yttrium nickel copper silicide Y2Ni3CuSi4 [P-4m2] / r2SCAN meta-GGA / bulk modulus 145 GPa
lanthanum gallium germanide La3Ga4Ge2 [C2/m] / r2SCAN meta-GGA / bulk modulus 71 GPa